Crystal  Case  Theory  Remark  Result
perovskite BaTiO3 with 6 Ca for Ba and 6 Zr for Ti in 8 formula units  one quasi-random cell, stress-free, space group Cc  HSE06 on r²SCAN+rVV10 geometries  not checked against measurements  calculated band gap 4.8 eV
tetragonal P42/nmc HfO2 with Sc substituting 6.25% of the cation sites and charge-compensating vacancies on 1.56% of the O sites  Hf30Sc2O63 SQS supercell, one configuration, matched to the polar phase's (111) plane at -3% biaxial strain, own lowest-energy orientation  r2SCAN meta-GGA  not checked against measurements; the tetragonal cell is distorted, and is tetragonal only on average  calculated band gap (counting any defect levels) 4.4 eV
tetragonal P42/nmc Hf0.5Zr0.5O2 with Er substituting 6.25% of the cation sites and charge-compensating vacancies on 1.56% of the O sites  Hf15Zr15Er2O63 SQS supercell, one configuration, matched to the polar phase's (111) plane at +2% biaxial strain, own lowest-energy orientation  DFT (PBEsol)  not checked against measurements; the tetragonal cell is distorted, and is tetragonal only on average; 4f levels left out  calculated band gap (counting any defect levels) 3.8 eV
ZrO2:(Zn,W) in the polar Pca2₁ phase, on 6.25% and 6.25% of cation sites respectively  fully relaxed, single Zr28Zn2W2O64 SQS  HSE06 hybrid DFT  not checked against measurements  calculated band gap (counting any defect levels) 4.2 eV